Simulation summary

Hf4AlSnN2 [P-6m2]
functional: r2SCAN
minimum Hf–N interatomic distance: 2.24 angstrom
minimum Hf–Al interatomic distance: 2.93 angstrom
minimum Hf–Sn interatomic distance: 3.02 angstrom

La6Au5In [Immm]
functional: r2SCAN
minimum La–Au interatomic distance: 3.15 angstrom
minimum La–In interatomic distance: 3.35 angstrom

BaAu2Ga3 [P6/mmm]
functional: r2SCAN
minimum Au–Ga interatomic distance: 2.76 angstrom
minimum Ba–Au interatomic distance: 3.36 angstrom

LaScCu2Ge2 [P-3m1]
functional: r2SCAN
minimum Cu–Ge interatomic distance: 2.46 angstrom
minimum Sc–Cu interatomic distance: 2.78 angstrom
minimum La–Ge interatomic distance: 3.19 angstrom

Li2Sr2UTe5 [C2/m]
functional: r2SCAN+rVV10
minimum Li–Te interatomic distance: 2.69 angstrom
minimum U–Te interatomic distance: 3.01 angstrom
minimum Sr–Te interatomic distance: 3.33 angstrom

La3Ni4Zn7 [C2/m]
functional: r2SCAN
minimum Ni–Zn interatomic distance: 2.45 angstrom
minimum La–Ni interatomic distance: 2.81 angstrom

NaNiUSe3 [Cmcm]
functional: r2SCAN
minimum Ni–Se interatomic distance: 2.39 angstrom
minimum U–Se interatomic distance: 2.83 angstrom
minimum Na–Se interatomic distance: 3.10 angstrom

Sc2AsSe [Pmmn]
functional: r2SCAN
minimum Sc–As interatomic distance: 2.66 angstrom
minimum Sc–Se interatomic distance: 2.73 angstrom

Ca4AlSn3 [Pmm2]
functional: r2SCAN
minimum Al–Sn interatomic distance: 2.79 angstrom
nearest-neighbour Sn–Sn distance: 2.90 angstrom
minimum Ca–Sn interatomic distance: 3.24 angstrom
minimum Ca–Al interatomic distance: 3.28 angstrom

TcPt3 [I4/mmm]
functional: r2SCAN
nearest-neighbour Pt–Pt distance: 2.75 angstrom
minimum Tc–Pt interatomic distance: 2.75 angstrom

AmBrCl [Pnma]
functional: r2SCAN+rVV10
minimum Am–Cl interatomic distance: 2.92 angstrom
minimum Am–Br interatomic distance: 3.22 angstrom

Fe2P-type Pt2Ge
functional: r2SCAN
minimum Pt–Ge interatomic distance: 2.43 angstrom